Computed values

K2MgSnS4 (I-42m) by MACE-MPA-0 (machine-learned potential) -> Voigt–Reuss–Hill shear modulus 14.08 GPa, E_Hill 35.72 GPa, elastic constant C11 45.88 GPa, elastic constant C12 16.43 GPa, elastic constant C13 7.65 GPa, elastic constant C33 79.02 GPa
CeSbTe (P4/nmm), (001) facet, 9.0 Å thin film by DFT-LDA -> electron work function 4.67 eV